Simulation summary

ZrN(100), starting from the clean surface, with 4.8 N per nm² each exchanged for 2 O, 0.84 nm² cell / r²SCAN+rVV10 (remark: a rebuilt layer, which a real surface needn't reach) / mean Bader charge before modification of surface Zr bonded to 1 O of the added atoms 1.92 e / mean net atomic charge (Bader) after modification, surface Zr with 1 added O neighbors 2.01 e / ⟨d(Zr–N)⟩ of the intact back bonds before modification for surface Zr bonded to 1 of the added O atoms 2.284 Å / mean Zr–N back-bond length after modification, intact back bonds of surface Zr bonded to 1 added O 2.277 Å
hydroxylated α-Al2O3(1-102), with 4.1 terminal OH and 4.1 bridging OH per nm², after adsorbing 3.3 HCl per nm², 1.22 nm² cell / r²SCAN+rVV10 (remark: the starting surface has a lower form) / mean Bader charge before modification of surface Al bonded to 1 Cl of the added atoms 2.58 e / mean net atomic charge (Bader) after modification, surface Al with 1 added Cl neighbors 2.58 e / ⟨d(Al–O)⟩ of the intact back bonds before modification for surface Al bonded to 1 of the added Cl atoms 1.863 Å / mean Al–O back-bond length after modification, intact back bonds of surface Al bonded to 1 added Cl 1.913 Å
GaAs(110) slab, initially bare, with Br surface coverage of 8.9 atoms per square nanometre, 1.35 nm² cell / r²SCAN+rVV10 (remark: a rebuilt layer, which a real surface needn't reach) / mean q_Bader(As) before modification, lifted surface As bonded to 1 added Br atoms -0.63 e / mean Bader charge after the modification, lifted surface As bonded to 1 Br of the added atoms 0.40 e
NiAl(110) slab, initially bare, with S surface coverage of 13.0 atoms per square nanometre, 0.92 nm² cell / r²SCAN+rVV10 (remark: a rebuilt layer, which a real surface needn't reach; r2SCAN+rVV10's magnetism here may be an artefact) / mean Bader charge before modification of surface Al bonded to 1 S of the added atoms 1.68 e / mean net atomic charge (Bader) after modification, surface Al with 1 added S neighbors 1.97 e / ⟨d(Al–Ni)⟩ of the intact back bonds before modification for surface Al bonded to 1 of the added S atoms 2.498 Å / mean Al–Ni back-bond length after modification, intact back bonds of surface Al bonded to 1 added S 2.462 Å
initially bare amorphous InGaZnO4, after adsorbing 12.0 HBr per nm², 1.16 nm² cell / r²SCAN+rVV10 (remark: a rebuilt layer, which a real surface needn't reach; one patch of a glass that a learned potential made) / mean q_Bader(Ga) before modification, lifted surface Ga bonded to 1 added Br atoms 1.89 e / mean Bader charge after the modification, lifted surface Ga bonded to 1 Br of the added atoms 1.81 e / average length of the intact Ga–O back bonds before surface modification (lifted surface Ga bonded to 1 added Br) 1.867 Å / mean bond length after surface treatment for the retained back bonds to oxygen of a lifted surface gallium atom binding 1 added Br 1.876 Å
fluorinated rutile GeO2(110), with 5.6 terminal F and 5.6 bridging F per nm², after adsorbing 7.5 HF per nm², 1.07 nm² cell / r²SCAN+rVV10 (remark: a rebuilt layer, which a real surface needn't reach; sensitive to the slab's thickness) / mean Bader charge before modification of surface O bonded to 1 H of the added atoms -1.30 e / mean net atomic charge (Bader) after modification, surface O with 1 added H neighbors -1.27 e / ⟨d(O–Ge)⟩ of the intact back bonds before modification for surface O bonded to 1 of the added H atoms 1.894 Å / mean O–Ge back-bond length after modification, intact back bonds of surface O bonded to 1 added H 1.899 Å
β-Si3N4(10-10) surface bearing 4.5 NH2 and 4.5 NH per nm², with 1.5 HF per nm² adsorbed, 1.32 nm² cell / r²SCAN+rVV10 / mean Bader charge before modification of surface Si bonded to 1 F of the added atoms 3.21 e / mean net atomic charge (Bader) after modification, surface Si with 1 added F neighbors 3.26 e / ⟨d(Si–N)⟩ of the intact back bonds before modification for surface Si bonded to 1 of the added F atoms 1.733 Å / mean Si–N back-bond length after modification, intact back bonds of surface Si bonded to 1 added F 1.708 Å
Br-covered Rh(100) at a coverage of 7.0 Br atoms/nm², starting from the clean surface, 1.15 nm² cell / r²SCAN+rVV10 (remark: its electronic state is in doubt; r2SCAN+rVV10's magnetism here may be an artefact) / mean Bader charge before modification of surface Rh bonded to 2 Br of the added atoms -0.04 e / mean net atomic charge (Bader) after modification, surface Rh with 2 added Br neighbors 0.12 e / ⟨d(Rh–Rh)⟩ of the intact back bonds before modification for surface Rh bonded to 2 of the added Br atoms 2.650 Å / post-modification average Rh–Rh back-bond distance (unbroken bonds) at surface Rh sites with 2 added Br 2.666 Å